[PBEsol on r2SCAN geometries] Nb₄N₃ (niobium nitride) [I4/mmm], iron diffusion by exchange with a vacancy, Nb-site substitutional–vacancy pair, vacancy also on the Nb site (remark: the same calculation in r2SCAN missed its lab check): activation energy of diffusion at a fixed vacancy concentration = 3.15 eV
[optB86b-vdW on r2SCAN geometries] niobium monocarbide [Fm3̄m], bismuth diffusion by exchange with a vacancy, C-site substitutional–vacancy pair, vacancy also on the C site (remark: the same calculation in r2SCAN missed its lab check): activation energy of diffusion at a fixed vacancy concentration = 3.41 eV
[optB86b-vdW on r2SCAN geometries] nickel disilicide [Fm3̄m], osmium diffusion by exchange with a vacancy, Ni-site substitutional–vacancy pair, vacancy also on the Ni site (remark: the same calculation in r2SCAN missed its lab check): activation energy of diffusion at a fixed vacancy concentration = 4.09 eV
[DFT-r2SCAN] purple gold [Fm3̄m], potassium diffusion by exchange with a vacancy, Al-site substitutional–vacancy pair, vacancy also on the Al site (remark: this method missed its lab check; may not be converged with the cell's size): activation energy of diffusion at a fixed vacancy concentration = -0.17 eV
[PBEsol on r2SCAN geometries] ScAl [Pm-3m], Ta migration by the vacancy mechanism, on Al's site, paired with a vacancy of Al (remark: the same calculation in r2SCAN missed its lab check; the whole cell distorts, so it may depend on the cell's size; an upper bound): activation energy of diffusion at a fixed vacancy concentration = 2.87 eV
[DFT-r2SCAN] OsAl [Pm-3m], Be migration by the vacancy mechanism, on Al's site, paired with a vacancy of Al (remark: this method missed its lab check; an upper bound): activation energy of diffusion at a fixed vacancy concentration = 3.74 eV
[optB86b-vdW on r2SCAN geometries] Ni₂Al₃ intermetallic [P3̄m1], iron diffusion by exchange with a vacancy, Ni-site substitutional–vacancy pair, vacancy also on the Ni site (remark: the same calculation in r2SCAN missed its lab check; the whole cell distorts, so it may depend on the cell's size): activation energy of diffusion at a fixed vacancy concentration = 2.61 eV
[RPBE on r2SCAN geometries] titanium monosilicide [Pnma], rhenium diffusion by exchange with a vacancy, replacing titanium, paired with a titanium vacancy, with b < c < a (remark: the same calculation in r2SCAN missed its lab check): activation energy of diffusion at a fixed vacancy concentration = 2.84 eV
[optB86b-vdW on r2SCAN geometries] tantalum mononitride [P6̄m2], zinc diffusion by exchange with a vacancy, N-site substitutional–vacancy pair, vacancy also on the N site (remark: the same calculation in r2SCAN missed its lab check; may not be converged with the cell's size): activation energy of diffusion at a fixed vacancy concentration = 2.53 eV
[RPBE on r2SCAN geometries] vanadium mononitride [P6̄m2], aluminum diffusion by exchange with a vacancy, initial configuration Al on N site plus V(N), ground-state pair has Al shifted to the V site (remark: the same calculation in r2SCAN missed its lab check; a structure wasn't relaxed in its final electronic state; an upper bound): activation energy of diffusion at a fixed vacancy concentration = 2.13 eV
[PBEsol on r2SCAN geometries] Ru2Al3 [I4/mmm], Os migration by the vacancy mechanism, on Ru's site, paired with a vacancy of Ru (remark: the same calculation in r2SCAN missed its lab check; an upper bound): activation energy of diffusion at a fixed vacancy concentration = 3.06 eV
[RPBE on r2SCAN geometries] RuSi [Pm-3m], Ag migration by the vacancy mechanism, on Si's site, paired with a vacancy of Si (remark: the same calculation in r2SCAN missed its lab check; may not be converged with the cell's size): activation energy of diffusion at a fixed vacancy concentration = 2.30 eV
[PBEsol on r2SCAN geometries] tantalum disilicide [P6₂22], zirconium diffusion by exchange with a vacancy, Ta-site substitutional–vacancy pair, vacancy also on the Ta site (remark: the same calculation in r2SCAN missed its lab check; an upper bound): activation energy of diffusion at a fixed vacancy concentration = 5.55 eV
[DFT-r2SCAN] titanium diboride [P6/mmm], cadmium diffusion by exchange with a vacancy, Ti-site substitutional–vacancy pair, vacancy also on the Ti site (remark: this method missed its lab check; may not be converged with the cell's size): activation energy of diffusion at a fixed vacancy concentration = 5.38 eV
[RPBE on r2SCAN geometries] HfC [Fm-3m], Sc migration by the vacancy mechanism, on Hf's site, paired with a vacancy of Hf (remark: the same calculation in r2SCAN missed its lab check; a lower path may be missing): activation energy of diffusion at a fixed vacancy concentration = 4.77 eV
[RPBE on r2SCAN geometries] TaB2 [P6/mmm], Pd migration by the vacancy mechanism, on Ta's site, paired with a vacancy of Ta (remark: the same calculation in r2SCAN missed its lab check): activation energy of diffusion at a fixed vacancy concentration = 4.76 eV